crystal; system; functional; remark; unrelaxed binding energy of Hf (cost of removal as a neutral atom, all atoms fixed) [eV]
amorphous HfO2 with 6.7 OH per nm², then modified (OH replaced by Cl: 1.7 per nm²); recoil ejection of Hf from the surface, kick along the outward normal to the Hf atom, which has 6 Hf-O and 1 Hf-Cl bonds to the surface and lies 3.57 Å below the highest atom, 1.19 nm² cell at 0 K; HSE06 on r2SCAN geometries; "not checked against measurements; a learned potential made the glass"; 25.17